Calculated properties

At the PBE level, Fe3 Ge2 Mo2 W1 [Pmm2, No. 25] shows a mean distance from W to its 12 nearest neighbours of 2.714 Å.